monoclinic HfO<sub>2</sub>, Ca<sub>Hf</sub>-F<sub>i</sub>, in the q = -3 charge state by r²SCAN (remark: such values missed their lab check) => O 1s binding energy shift from the defect-free crystal in the initial-state approximation, for one atom 3.1 Å from the defect centre (lower value of 2 site types at this distance) -0.96 eV, initial-state ΔE<sub>B</sub>(O 1s) w.r.t. perfect crystal (one atom at r = 3.1 Å from defect center, higher-valued of 2 site types at this r) -0.62 eV, O 1s binding energy shift from the defect-free crystal in the initial-state approximation, for one atom 3.3 Å from the defect centre (lower value of 2 site types at this distance) -0.90 eV, initial-state ΔE<sub>B</sub>(O 1s) w.r.t. perfect crystal (one atom at r = 3.3 Å from defect center, higher-valued of 2 site types at this r) -0.64 eV, O 1s binding energy shift from the defect-free crystal in the initial-state approximation, for one atom 3.6 Å from the defect centre (lower value of 2 site types at this distance) -1.01 eV, initial-state ΔE<sub>B</sub>(O 1s) w.r.t. perfect crystal (one atom at r = 3.6 Å from defect center, higher-valued of 2 site types at this r) -0.73 eV
rhombohedral perovskite AlLaO<sub>3</sub>, N<sub>O</sub>-Si<sub>Al</sub>, in the q = 0 charge state by r²SCAN (remark: such values missed their lab check) => initial-state O 1s BE shift vs. the perfect crystal (avg. of 4 atoms, 2.1 Å from defect center) 0.29 eV, initial-state O 1s BE shift vs. pristine bulk (one atom, 2.8 Å from defect center) 0.25 eV, initial-state O 1s BE shift vs. the perfect crystal (avg. of 2 atoms, 3.4 Å from defect center) -0.06 eV, initial-state O 1s BE shift vs. the perfect crystal (avg. of 2 atoms, 3.5 Å from defect center) -0.04 eV
zircon-type HfSiO<sub>4</sub>, F<sub>O</sub>-Y<sub>Hf</sub>, in the q = 0 charge state by r²SCAN (remark: such values missed their lab check) => initial-state O 1s BE shift vs. pristine bulk (one atom, 2.2 Å from defect center) -0.16 eV, initial-state O 1s BE shift vs. the perfect crystal (avg. of 2 atoms, 2.4 Å from defect center) -0.33 eV, initial-state O 1s BE shift vs. the perfect crystal (avg. of 2 atoms, 2.5 Å from defect center) -0.46 eV, initial-state Si 2p BE shift vs. pristine bulk (one atom, 2.8 Å from defect center) 0.87 eV, initial-state O 1s BE shift vs. the perfect crystal (avg. of 2 atoms, 3.2 Å from defect center) -0.34 eV, initial-state O 1s BE shift vs. the perfect crystal (avg. of 2 atoms, 3.3 Å from defect center) 0.17 eV
cubic Y2O3 (Ia-3), F on O's site next to Si on Y's site, charge -2, on the Y site with 6 O at 2.25 to 2.33 Å by r²SCAN (remark: such values missed their lab check) => O 1s binding energy shift from the defect-free crystal in the initial-state approximation, for one atom 4.3 Å from the defect centre (lower value of 2 site types at this distance) -0.65 eV, initial-state ΔE<sub>B</sub>(O 1s) w.r.t. perfect crystal (one atom at r = 4.3 Å from defect center, higher-valued of 2 site types at this r) -0.59 eV, initial-state O 1s BE shift vs. pristine bulk (one atom, 5.7 Å from defect center) -0.64 eV